Calculated properties

Crystal; System; Theory; Remark; Result
a-In–Ga–Zn–O with cation ratio In:Ga:Zn = 1:3:2; hydroxyl's H at interstitial H (charge +1); HSE06 on r²SCAN geometries; "such values missed their lab check, which had only other elements; a learned potential made the glass; some sites include a lasting rearrangement of the glass"; "average absolute value of C_Q(²H) across the 3 O–H sites whose O has 1 Ga and 2 Zn bonded neighbors 0.200 MHz; average absolute value of C_Q(²H) across the 6 O–H sites whose O has 1 In and 1 Ga bonded neighbors 0.243 MHz; size of the quadrupole coupling C_Q of ²H (mean over the 4 sites where its O is bonded to 1 In, 1 Ga and 1 Zn) 0.261 MHz; average absolute value of C_Q(²H) across the 3 O–H sites whose O has 1 In and 1 Zn bonded neighbors 0.247 MHz; average absolute value of C_Q(²H) across the 5 O–H sites whose O has 1 In and 2 Zn bonded neighbors 0.257 MHz"
amorphous Ga-Zn oxide (Ga:Zn = 1:1); H on metal at interstitial H (charge -1); LAK on r²SCAN geometries; "such values missed their lab check, which had only other elements; a learned potential made the glass; some sites aren't minima in HSE06; some sites include a lasting rearrangement of the glass; most sites probably have a lower form"; "mean magnitude of the ²H quadrupolar coupling constant C_Q over 34 sites 0.066 MHz; lowest absolute value of C_Q(²H) across 34 sites 0.035 MHz; highest absolute value of C_Q(²H) across 34 sites 0.096 MHz; standard deviation (1σ) of the magnitude of the ²H quadrupolar coupling constant C_Q over 34 sites 0.018 MHz; magnitude of the ²H quadrupole coupling constant C_Q (e²qQ/h), mean of 3 sites bonded to 1 Ga 0.077 MHz; site-averaged ²H quadrupolar coupling magnitude abs(C_Q) over 9 sites bonded to 1 Ga and 1 Zn 0.071 MHz"
amorphous Ga-Zn oxide (Ga:Zn = 1:2); H on metal at interstitial H (charge -1); LAK on r²SCAN geometries; "such values missed their lab check, which had only other elements; a learned potential made the glass; some sites include a lasting rearrangement of the glass; most sites probably have a lower form"; "mean magnitude of the ²H quadrupolar coupling constant C_Q over 29 sites 0.066 MHz; lowest absolute value of C_Q(²H) across 29 sites 0.039 MHz; highest absolute value of C_Q(²H) across 29 sites 0.085 MHz; standard deviation (1σ) of the magnitude of the ²H quadrupolar coupling constant C_Q over 29 sites 0.013 MHz; magnitude of the ²H quadrupole coupling constant C_Q (e²qQ/h), mean of 3 sites bonded to 1 Ga 0.081 MHz; site-averaged ²H quadrupolar coupling magnitude abs(C_Q) over 7 sites bonded to 1 Ga and 1 Zn 0.072 MHz"
a-In–Ga–Zn–O with cation ratio In:Ga:Zn = 1:2:1; "hydroxyl's H at interstitial H (charge -1; with two electrons trapped on metals)"; r2SCAN meta-GGA; "such values missed their lab check, which had only other elements; a learned potential made the glass; some sites may ionize in a larger cell; most sites include a lasting rearrangement of the glass; most sites are probably less stable than at charge +1"; average absolute value of C_Q(²H) across the 5 O–H sites whose O has 2 In and 1 Ga bonded neighbors 0.247 MHz
melt-quenched amorphous InGaZnO4 (quench rate 270 K/ps); "hydroxyl's H at interstitial H (charge -1; with two electrons trapped on metals)"; LAK on r²SCAN geometries; "such values missed their lab check, which had only other elements; a learned potential made the glass; some sites may ionize in a larger cell; some sites aren't minima in HSE06; most sites include a lasting rearrangement of the glass; most sites are probably less stable than at charge +1"; "average absolute value of C_Q(²H) across the 6 O–H sites whose O has 2 In and 1 Zn bonded neighbors 0.223 MHz; average absolute value of C_Q(²H) across the 5 O–H sites whose O has 1 In and 2 Zn bonded neighbors 0.262 MHz"
a-In–Ga–Zn–O with cation ratio In:Ga:Zn = 2:3:1; H on metal at an O vacancy holding one H (charge +1); r2SCAN meta-GGA; "such values missed their lab check, which had only other elements; a learned potential made the glass; some sites include a lasting rearrangement of the glass"; "mean magnitude of the ²H quadrupolar coupling constant C_Q over 24 sites 0.065 MHz; lowest absolute value of C_Q(²H) across 24 sites 0.025 MHz; highest absolute value of C_Q(²H) across 24 sites 0.100 MHz; standard deviation (1σ) of the magnitude of the ²H quadrupolar coupling constant C_Q over 24 sites 0.018 MHz; magnitude of the ²H quadrupole coupling constant C_Q (e²qQ/h), mean of 3 sites bonded to 2 Ga 0.074 MHz; site-averaged ²H quadrupolar coupling magnitude abs(C_Q) over 15 sites bonded to 1 In and 1 Ga 0.071 MHz"
amorphous In-Ga-O with In:Ga = 1:1; H on metal at an O vacancy holding two H (charge +2); HSE06 on r²SCAN geometries; "such values missed their lab check, which had only other elements; a learned potential made the glass; some sites aren't minima in HSE06"; "mean magnitude of the ²H quadrupolar coupling constant C_Q over 8 sites 0.074 MHz; lowest absolute value of C_Q(²H) across 8 sites 0.062 MHz; highest absolute value of C_Q(²H) across 8 sites 0.086 MHz; standard deviation (1σ) of the magnitude of the ²H quadrupolar coupling constant C_Q over 8 sites 0.009 MHz"
amorphous In-Zn-O with In:Zn = 2:1; "H on metal at an O vacancy holding one H (charge -1; with two electrons trapped on metals)"; LAK on r²SCAN geometries; "such values missed their lab check, which had only other elements; a learned potential made the glass; most sites may ionize in a larger cell; some sites aren't minima in HSE06; some sites include a lasting rearrangement of the glass; most sites are probably less stable than at charge +1"; "mean magnitude of the ²H quadrupolar coupling constant C_Q over 22 sites 0.050 MHz; lowest absolute value of C_Q(²H) across 22 sites 0.027 MHz; highest absolute value of C_Q(²H) across 22 sites 0.080 MHz; standard deviation (1σ) of the magnitude of the ²H quadrupolar coupling constant C_Q over 22 sites 0.014 MHz; magnitude of the ²H quadrupole coupling constant C_Q (e²qQ/h), mean of 11 sites bonded to 2 In 0.053 MHz; site-averaged ²H quadrupolar coupling magnitude abs(C_Q) over 5 sites bonded to 1 In and 1 Zn 0.045 MHz"